Simulation summary

Zn/Ta-substituted SrHfO₃ in the perovskite structure (1 Hf-site Zn and 2 Hf-site Ta per 8 f.u.), minimum-energy configuration among those examined, no residual stress, sp. gr. P-1 by r²SCAN+rVV10 (remark: not checked against measurements) → calculated band gap 3.18 eV
polar orthorhombic (Pca21) Hf0.5Zr0.5O2 with Mg on 6.25% of the cation sites and compensating vacancies on 3.12% of the O sites, (001) film at 0% biaxial strain, one quasi-random Hf15Zr15Mg2O62 cell, lowest unconstrained path found for polarization reversal in 32 formula units by HSE06 on r²SCAN+rVV10 geometries → calculated band gap (at the transition state) 5.71 eV
perovskite (SrTiO₃)_8 containing 4 Sr-site Bi and 4 Ti-site Sc, one SQS, stress-free, space group Cc by DD-PBE0 on r²SCAN+rVV10 geometries (remark: not checked against measurements) → calculated band gap 4.39 eV
layered hexagonal AlN (layers constrained to be planar) co-doped with 2.08% Ca on the cation sublattice and 2.08% O on the anion sublattice, zero pressure, one Al₄₇CaN₄₇O SQS by HSE06 on r²SCAN+rVV10 geometries (remark: this method missed its lab check) → calculated band gap (counting any defect levels) 4.59 eV
polar orthorhombic (Pca21) Hf0.5Zr0.5O2 with Ti on 12.5% of the cation sites, (111) film at 0% biaxial strain, one quasi-random Hf14Zr14Ti4O64 cell, uniform polarization reversal with oxygen crossing the cation planes, through Pbcm by HSE06 on r²SCAN+rVV10 geometries → calculated band gap (at the transition state) 4.63 eV
(La, P)-codoped t-HfO₂ (P42/nmc) with dopants on 6.25% and 6.25% of cation sites, respectively, zero pressure, one Hf₂₈La₂P₂O₆₄ SQS by HSE06 on r²SCAN+rVV10 geometries (remark: not checked against measurements; the tetragonal cell is distorted, and is tetragonal only on average) → calculated band gap (counting any defect levels) 6.12 eV
Ca and Ti co-doped wurtzite AlN (16.7% and 16.7% of cation sites, respectively), (0001) epitaxial film, biaxial strain of -1%, alloy modelled by one Al₃₂Ca₈Ti₈N₄₈ SQS, spatially uniform P reversal passing through hexagonal BN-like layers by HSE06 on r²SCAN+rVV10 geometries → calculated band gap (at the transition state) 1.61 eV
layered hexagonal (held flat) GaN with Be on 12.5% of the cation sites and Hf on 12.5% of the cation sites, stress-free, one quasi-random Ga36Be6Hf6N48 cell by HSE06 on r²SCAN+rVV10 geometries (remark: this method missed its lab check) → calculated band gap (counting any defect levels) 2.39 eV